compound & symmetry & case & method & remark & result \\
\hline
CdZn5S4Te2 & P3m1 & Se substituting for Te (site 1 of 2), 1 in 8 & PBEsol & - & ΔE$_{sub}$ -0.76 eV \\
InGa5P3Sb3 & P1 & neutral Sb vacancy (site 3 of 3), 24-atom cell & HSE06 & - & calculated energy gap between occupied and unoccupied states 0.000 eV \\
TaWNb$_{2}$Co$_{6}$Al$_{6}$ & I4mm, tetragonal & - & PBEsol & - & magnetic moment per atom 0.12 μB/atom \\
Ni$_{2}$AuIn$_{2}$ & P4/mbm, tetragonal & (1 0 0) slab, 10.3 Å film & r2SCAN & - & mean nearest-neighbour distance 2.563 Å; slab thickness between the outermost nuclei 8.971 Å; shortest interatomic contact 2.411 Å \\
V4InC2As & P-6m2 & Cr substituting for V (site 2 of 2), 1 in 16 & r2SCAN & - & ΔE$_{sub}$ 1.25 eV \\
Nb3Rh & Pm-3n & As substituting for Rh, 1 in 8 & r²SCAN+SOC & - & DOS within ~0.4 eV of E$_{F}$ 0.800 states/eV per atom \\
Cs$_{4}$Ag$_{2}$PBi & Amm2, orthorhombic & $\mathrm{V_{Bi}}^{0}$, 32-atom cell, from the pure elements & LDA & doubtful: it includes the strain energy of another functional's geometry & ΔE$_{f}$ 3.04 eV \\
Sr$_{2}$FeTaO$_{6}$ & - & slab model of the (010) surface, about 11 Å thick & r2SCAN & not the ground state & electron affinity χ 4.19 eV \\